Simulation summary

Q: What does transition-state theory on r2SCAN+rVV10 give for bis(ethylcyclopentadienyl)ruthenium adsorbed on a full inhibitor layer of methanesulfonic acid (bound by MeSO3H → CH3SO3* + ½ H2; 5.6 per nm²) on clean TiN(100) (cell footprint 1.78 nm²) (remark: not checked against measurements; with estimated vibrations)?
A: The Arrhenius activation energy of molecular desorption (250 °C) is 0.56 eV, the log10 of the prefactor of molecular desorption in s⁻¹ (250 °C) is 18.2, the log10 of the rate constant of molecular desorption in s⁻¹ (150 °C) is 11.5 and the log10 of the rate constant of molecular desorption in s⁻¹ (250 °C) is 12.8.

Q: What does transition-state theory on r2SCAN+rVV10 give for hydridodimethylaluminium adsorbed on amorphous SiO2 with 4.1 OH per nm² (1.45 nm² cell) (remark: not checked against measurements; one patch of a glass that a learned potential made; the slab has a lower form)?
A: The Arrhenius activation energy of molecular desorption (250 °C) is 1.29 eV, the log10 of the prefactor of molecular desorption in s⁻¹ (250 °C) is 18.2, the log10 of the rate constant of molecular desorption in s⁻¹ (150 °C) is 2.8, the log10 of the rate constant of molecular desorption in s⁻¹ (250 °C) is 5.7, the log10 of the rate constant of molecular desorption in s⁻¹ (350 °C) is 7.7 and the log10 of the rate constant of molecular desorption in s⁻¹ (450 °C) is 9.1.

Q: What does transition-state theory on optB88-vdW//r2SCAN+rVV10 give for methoxo(methyl)bis(methylcyclopentadienyl)hafnium adsorbed on a full inhibitor layer of ethanol (bound by EtOH + OH* → C2H5O* + H2O; 5.9 per nm²), less one molecule per cell, on a-HfO2 (6.7 OH/nm²) (cell footprint 1.19 nm²) (remark: not checked against measurements; one patch of a glass that a learned potential made; with estimated vibrations)?
A: The Arrhenius activation energy of molecular desorption (250 °C) is 1.12 eV, the log10 of the rate constant of molecular desorption in s⁻¹ (150 °C) is 5.4, the log10 of the rate constant of molecular desorption in s⁻¹ (250 °C) is 8.0 and the log10 of the rate constant of molecular desorption in s⁻¹ (350 °C) is 9.7.

Task: estimate the transition-state theory on optB88-vdW//r2SCAN+rVV10 result for WCl5 adsorbed on a full inhibitor layer of butanethiol (bound by BuSH → C4H9S* + ½ H2; 6.1 per nm²) on bare tungsten(110) (cell footprint 1.48 nm²) (remark: not checked against measurements; the adsorbed precursor is ionized, so this holds only at about one per cell; with estimated vibrations).
Answer: Arrhenius activation energy of molecular desorption (400 °C) 1.03 eV, log10 of the rate constant of molecular desorption in s⁻¹ (250 °C) 7.0, log10 of the rate constant of molecular desorption in s⁻¹ (400 °C) 9.2 and log10 of the rate constant of molecular desorption in s⁻¹ (550 °C) 10.6

Q: What does transition-state theory on optB88-vdW//r2SCAN+rVV10 give for bis(ethylcyclopentadienyl)ruthenium adsorbed on a full inhibitor layer of (dimethylamino)trimethylsilane (bound by SiMe3(NMe2) → SiC5H14N* + ½ H2; 2.2 per nm²), less one molecule per cell, on bare ruthenium(10-10) (cell footprint 0.92 nm²) (remark: not checked against measurements; crowded by its periodic images; its electronic state is in doubt; r2SCAN+rVV10's magnetism here may be an artefact; with estimated vibrations)?
A: The Arrhenius activation energy of molecular desorption (250 °C) is 1.35 eV, the log10 of the rate constant of molecular desorption in s⁻¹ (150 °C) is 2.2, the log10 of the rate constant of molecular desorption in s⁻¹ (250 °C) is 5.2 and the log10 of the rate constant of molecular desorption in s⁻¹ (350 °C) is 7.3.